{"formula": "a-Al₂O₃ with a surface OH coverage of 7.2 per nm²", "case": "reaction O-H* + Mo(NtBu)2(NMe2)2 → O-Mo(NtBu)2(NMe2)* + HNMe2 (Mo(NtBu)2(NMe2)2 = bis(tert-butylimido)bis(dimethylamido)molybdenum) at a full inhibitor layer of aniline (bound by aniline + OH* → C6H6N* + H2O; 4.5 per nm²), less one molecule per cell,, 1.11 nm² supercell, gas pressure 10 Pa", "xc": "transition-state theory on r²SCAN+rVV10", "remark": "not checked against measurements; crowded by its periodic images; from a constrained structure, not a true saddle; one patch of a glass that a learned potential made; the final products' energy is unknown; the slab has a lower form; with estimated vibrations", "log10 of the net rate per site in s⁻¹, ignoring competing reactions (150 °C)": -70.6, "log10 of the net rate per site in s⁻¹, ignoring competing reactions (250 °C)": -58.2, "log10 of the net rate per site in s⁻¹, ignoring competing reactions (350 °C)": -49.8}
{"formula": "a-SiO₂ with a surface OH coverage of 4.1 per nm²", "case": "reaction [C5H9O2]* + HfCp(NMe2)3 → NMe2* + [C5H9O2]Hf(C5H5)(NMe2)2 (HfCp(NMe2)3 = (cyclopentadienyl)tris(dimethylamido)hafnium) at a full inhibitor layer of pivalic acid (bound by tBuCOOH + OH* → C5H9O2* + H2O; 2.8 per nm²), less one molecule per cell,, 1.45 nm² supercell, gas pressure 10 Pa", "xc": "transition-state theory on HSE06-D3(BJ)//r²SCAN+rVV10", "remark": "not checked against measurements; from a constrained structure, not a true saddle; one patch of a glass that a learned potential made; the slab has a lower form; with estimated vibrations", "log10 of the net rate per site in s⁻¹, ignoring competing reactions (150 °C)": -17.0, "log10 of the net rate per site in s⁻¹, ignoring competing reactions (250 °C)": -14.7, "log10 of the net rate per site in s⁻¹, ignoring competing reactions (350 °C)": -13.1}
{"formula": "amorphous Si3N4 with 4.3 NH2 and 4.3 NH per nm²", "case": "reaction N-H* + Hf(MeCp)2Me2 → N-Hf(MeCp)2Me* + CH4 (Hf(MeCp)2Me2 = dimethylbis(methylcyclopentadienyl)hafnium) at a full inhibitor layer of acetylacetone (enol) (bound by Hacac + NH2* → C5H7O2* + NH3; 3.4 per nm²), less one molecule per cell,, 1.16 nm² cell, gas at 10 Pa", "xc": "transition-state theory on r²SCAN+rVV10", "remark": "not checked against measurements; a spectator ligand has slipped on or left its metal; its edge-sharing tetrahedra may be unusually reactive; one patch of a glass that a learned potential made; the slab has a lower form; with estimated vibrations", "log10 of the net rate per site in s⁻¹, ignoring competing reactions (150 °C)": -22.7, "log10 of the net rate per site in s⁻¹, ignoring competing reactions (250 °C)": -19.0, "log10 of the net rate per site in s⁻¹, ignoring competing reactions (350 °C)": -16.5}
{"formula": "a-HfO₂ with a surface OH coverage of 6.7 per nm²", "case": "reaction O-H* + HfCpCl3 → O-Hf(C5H5)Cl2* + HCl (HfCpCl3 = trichloro(cyclopentadienyl)hafnium) at a full inhibitor layer of (dimethylamino)trimethylsilane (bound by SiMe3(NMe2) + H* → SiC3H9* + C2H7N; 2.5 per nm²), less one molecule per cell,, 1.19 nm² supercell, gas pressure 10 Pa", "xc": "transition-state theory on optB88-vdW//r²SCAN+rVV10", "remark": "not checked against measurements; one patch of a glass that a learned potential made; with estimated vibrations", "log10 of the net rate per site in s⁻¹, ignoring competing reactions (150 °C)": 0.5, "log10 of the net rate per site in s⁻¹, ignoring competing reactions (250 °C)": 0.4, "log10 of the net rate per site in s⁻¹, ignoring competing reactions (350 °C)": 0.1}
{"formula": "clean ruthenium (0001) surface", "case": "reaction Ru(tmm)(CO)3 → Ru(tmm)(CO)2* + CO* (Ru(tmm)(CO)3 = tricarbonyl(trimethylenemethane)ruthenium) at a full inhibitor layer of 1,2,4-triazole (bound by triazole → C2H3N3*; 3.8 per nm²), less one molecule per cell,, 1.57 nm² supercell, gas pressure 10 Pa", "xc": "transition-state theory on r²SCAN+rVV10", "remark": "not checked against measurements; from a constrained structure, not a true saddle; the inhibitors move aside, over an unknown barrier; the top may be a constrained point on the way into the layer; with estimated vibrations", "log10 of the net rate per site in s⁻¹, ignoring competing reactions (150 °C)": 4.2, "log10 of the net rate per site in s⁻¹, ignoring competing reactions (250 °C)": 4.2, "log10 of the net rate per site in s⁻¹, ignoring competing reactions (350 °C)": 3.8}